rev-vdW-DF2 gives the surface reaction Si$_{3}$H$_{8}$(a) → SiH$_{3}$SiH$_{2}$(a) + SiH$_{3}$(a) on Si-terminated NbSi$_{2}$(10-12) with Br preadsorbed at 6.5 atoms nm⁻² (in-plane cell area 1.53 nm²) (remark: this method missed its lab check on clean surfaces' barriers; the surface itself rearranges; the layer rearranges into a higher form than its reference, and a lower one may exist; an adsorbed state may be short-lived; only an estimate, as no saddle converged) a reverse activation energy relative to the separately adsorbed products of 2.61 eV.
rev-vdW-DF2 gives ML PtSe$_{2}$ atop polar ML CuBiP$_{2}$Se$_{6}$ (√3×√3 on 1×1, 30° twist, polar layer lattice-matched by strain, its polarization P directed toward PtSe$_{2}$, contact at its Cu-side surface) (remark: not checked against measurements) an E$_{CB}$ of PtSe$_{2}$ on the vacuum scale (zero in the vacuum beneath the polar layer) of -4.686 eV.